DFT results

With DFT (r2SCAN), we obtain for SrNi2O4 [Pnma] a magnetic moment per atom of 0.29 μB/atom. Calculations on rhombohedral FeMnSSe [R3m] (under biaxial strain of -1.2% in the (10-10) plane) with DFT-PBEsol yield a magnetic moment per atom of 1.24 μB/atom. With DFT-PBEsol, we obtain for monoclinic Ag3CuCo2Sn2 [Pm] (at the lattice parameters of Ag3CuPd2Sn2) a magnetic moment per atom of 0.22 μB/atom. Calculations on orthorhombic Mn2FeV2O8 [Cmce] with DFT (r2SCAN) yield a magnetic moment per atom of 0.00 μB/atom. Calculations on orthorhombic Pd3Fe [Pmmn] with vdW-DF yield a magnetic moment per atom of 1.02 μB/atom. When Pd3Fe (Cu3Au type (L1_2), Pm-3m) is measured, the saturation moment per atom is 0.975 μB. With LDA+U, we obtain for tetragonal La2CoFeO6 [P4/mmm] a magnetic moment per atom of 0.57 μB/atom. Calculations on tetragonal BaFe2PbO6 [P4/mmm] with revPBE yield a magnetic moment per atom of 0.71 μB/atom. With LDA (VWN), we obtain for RuTaO4 [Cmmm] a magnetic moment per atom of 0.12 μB/atom. With DFT-PBEsol, we obtain for Sr2ZrRuO6 [I4/m] (-3% biaxial strain in the (001) plane) a magnetic moment per atom of 0.20 μB/atom. Calculations on trigonal PdNi2 [P-3m1] with DFT (LDA) yield a magnetic moment per atom of 0.54 μB/atom. Calculations on triclinic CuMnO2 [P-1] (under biaxial strain of -1.2% in the (100) plane) with vdW-DF-cx yield a magnetic moment per atom of 0.00 μB/atom. With DFT-PBE, we obtain for tetragonal HfNbZrTiO8 [I-4] (under biaxial strain of +3.6% in the (001) plane, other dimensions fixed) a magnetic moment per atom of 0.04 μB/atom.